First-principles data

r2SCAN shifted to the HSE06 gap gives RbKMgH4 (space group Cmcm) an index of refraction along a at a wavelength of 589 nm of 1.76, a refractive index nb at 589 nm of 1.75 and a refractive index along the c axis at 589 nm of 1.76.
r2SCAN gives tetragonal Zr5GaSn2 intermetallic (space group I4/mcm, #140) a bulk modulus K of 114 GPa.
r2SCAN gives LaAgAl (space group Imm2) a spectral width of the indefinite-permittivity range of 0.00 eV and an average interband ε₂ between 800 and 2500 nm of 38.
r2SCAN predicts that orthorhombic calcium palladium phosphide CaPdP (space group Pmc21, #26) has an enthalpy of formation of -1.13 eV atom⁻¹.
r2SCAN predicts that monoclinic MgNiIr2 intermetallic (space group Cm, #8) has a reflectance at a wavelength of 450 nm of 58 %, a reflectance at a wavelength of 550 nm of 63 %, a reflectance at a wavelength of 633 nm of 65 % and a reflectance at a wavelength of 650 nm of 65 %.
r2SCAN+rVV10 predicts that Fr2UO2S2 (space group C2/m) has an average volume per atom of 28.1 Å³ per atom.
r2SCAN gives hexagonal dimagnesium silicide (space group P-62m, #189) an elastic constant C11 of 122 GPa, an elastic constant C12 of 36.6 GPa, an elastic constant C13 of 29.8 GPa, an elastic constant C33 of 116 GPa and an elastic constant C44 of 30.4 GPa.
r2SCAN predicts that orthorhombic palladium copper silicide Pd6Cu5Si (space group Cmmm, #65) has a Pd 4d PDOS at EF (states/eV/Pd atom) of 0.13, a Cu 3d PDOS at EF (states/eV/Cu atom) of 0.089 and a Si 3p PDOS at EF (states/eV/Si atom) of 0.30.
r2SCAN gives Pr(SO4)(OH) (space group P21/c) a conduction-band density-of-states effective mass of 2.7 mₑ, a NC (300 K) of 1.1e+20 cm^-3, an energy separation to the next conduction band of 0.00 eV, an effective mass of a hole (m*h) of 3.4 mₑ, a m*_DOS,h of 6.3 mₑ and an effective density of states for holes at room temperature of 3.9e+20 cm^-3.
r2SCAN predicts that CaZn2Al2 (space group I4/mmm) has a Zn NQCC (absolute value) of 7.53 MHz, a highest Zn NQR frequency of 2.26 MHz, an electric field gradient (EFG) Vzz at aluminum nuclei of -0.89 ×10²¹ V/m², an Al-site field-gradient asymmetry parameter of 0.00, an Al NQCC (absolute value) of 3.17 MHz and a highest Al NQR frequency of 0.951 MHz.
r2SCAN shifted to the HSE06 gap predicts that tetragonal barium tungsten oxide has a long-wavelength refractive index of 1.88, an electronic part of the relative permittivity (εel) of 3.52, a refractive index at 589 nm of 1.91, a zero-frequency electronic birefringence Δn(0) of 0.020, a birefringence Δn at 589 nm of 0.022 and an Abbe value of 42. When BaWO4 (I41/a) is measured, the refractive index is 1.84 (tetragonal, at 1064 nm).
r2SCAN predicts that trigonal strontium calcium ruthenium oxide SrCaRu2O8 (space group P-3m1, #164) has an effective mass of holes in the a–b plane of 7.2 mₑ and a m*h,∥c of 21 mₑ.
r2SCAN+rVV10 predicts that tetragonal Cs3Ge2Br7 (space group I4/mmm, #139) has a conduction-band density-of-states effective mass of 0.84 mₑ, a NC (300 K) of 1.9e+19 cm^-3, an energy separation to the next conduction band of 0.00 eV, an effective mass of a hole (m*h) of 0.15 mₑ, a m*_DOS,h of 0.43 mₑ and an effective density of states for holes at room temperature of 7.1e+18 cm^-3.
r2SCAN+rVV10 gives hexagonal Sr8ON3 (space group P63mc, #186) a magnetization M of 0.10 μ_B/atom.
r2SCAN gives orthorhombic Ti4Fe3Co intermetallic (space group Pmmm, #47) a density of 6.64 g/cm3.
r2SCAN gives monoclinic Pd3PtAu6 intermetallic (space group P21/m, #11) a mean Bader charge on palladium atoms of 0.08 e, a mean Bader charge on platinum atoms of -0.08 e and a mean Bader charge on gold atoms of -0.03 e.
r2SCAN predicts that rhombohedral NaNb4(PO4)6 (space group R-3, #148) has a magnetization M of 0.09 μ_B/atom.
r2SCAN gives orthorhombic Ni4PtGa intermetallic (space group Imma, #74) an electric field gradient (EFG) Vzz at gallium nuclei of -7.90 ×10²¹ V/m², a Ga-site field-gradient asymmetry parameter of 0.77, a Ga NQCC (absolute value) of 32.7 MHz and a highest Ga NQR frequency of 17.9 MHz.
r2SCAN gives orthorhombic zirconium platinum germanide ZrPtGe (space group Pnma, #62) a calculated energy band gap of 0.00 eV.
r2SCAN predicts that tetragonal palladium copper silicide Pd6Cu2Si (space group P42/mnm, #136) has a ħω_p of 4.26 eV, an rms electron group velocity at EF of 5.82 ×10⁵ m/s, a product of resistivity and mean free path of 16.7 ×10⁻¹⁶ Ω m², a plasma frequency along the direction where it is lowest of 3.53 eV, a Drude plasma energy (maximum over directions) of 4.58 eV and a resistivity scaling figure of merit ρλ for the best axis of 15.1 ×10⁻¹⁶ Ω m².
r2SCAN predicts that trigonal barium scandium osmium oxide BaScOsO6 (space group P312, #149) has a Fermi-level DOS including spin-orbit effects of 0.36 per eV per atom.
r2SCAN gives tetragonal ScW2Tc3 intermetallic (space group P4/mmm, #123) an electric field gradient (EFG) Vzz at scandium nuclei of 0.18 ×10²¹ V/m², a Sc-site field-gradient asymmetry parameter of 0.00, a Sc NQCC (absolute value) of 0.939 MHz, a highest Sc NQR frequency of 0.201 MHz, an electric field gradient (EFG) Vzz at tungsten nuclei of 1.72 ×10²¹ V/m² and a W-site field-gradient asymmetry parameter of 0.00.
r2SCAN gives Y12Co6Cu (space group Im-3) a μ_0M_s of 0.066 T and a degree of spin polarisation at the Fermi energy of 1 %.
r2SCAN predicts that tetragonal Ti4TaRu5 intermetallic (space group P4/mmm, #123) has an elastic constant C11 of 437 GPa, an elastic constant C12 of 130 GPa, an elastic constant C13 of 138 GPa, an elastic constant C33 of 450 GPa, an elastic constant C44 of 95.4 GPa and an elastic constant C66 of 97.6 GPa.